* NbS (niobium monosulfide) in P3̄m1, no. 164, substitutional carbon on the sulfur site (CS), site fraction 1/18: r²SCAN substitution energy E_sub 1.57 eV
* LaFeSi₂ (lanthanum iron silicide) in Cmcm, no. 63, (100) surface plane, 10.3 Å slab: r²SCAN+rVV10 theoretical band gap 0.00 eV
* SrCuBiSe3 in P-1, neutral Bi-on-Sr antisite, 36-atom cell, from the pure elements: PET-OMAD-S (machine-learned potential) energy of formation 4.02 eV
* M'-type dysprosium tantalate: HSE (remark: not the ground state) magnetization M 0.83 μB per atom
* Hg₃STe₂ in Cmc2₁, no. 36, (010) surface plane, 11.5 Å slab: HISS theoretical minimum vertical band gap 1.373 eV
* Na4MgGe2Se6 in C2, K substituting for Na (site 4 of 4), 1 in 8: r²SCAN cell parameter a 7.838 Å, unit cell dimension b 12.10 Å, lattice parameter c 7.104 Å, average of the 6 shortest interatomic distances from the doping site 3.192 Å, ΔV/V (per-atom volumes) 2.570 %
* V₉Te₅Se₃ in P1, no. 1: r²SCAN (remark: doubtful: the cells may differ in a second way, such as a distortion that only some of them made, so their differences needn't come from the stated change) average DOS within approximately ±0.4 eV of the Fermi level 0.621 states/eV per atom
* CsRbTc₂F₁₂ (cesium rubidium technetium fluoride) in R3̄m, no. 166: r²SCAN formation enthalpy -2.50 eV per atom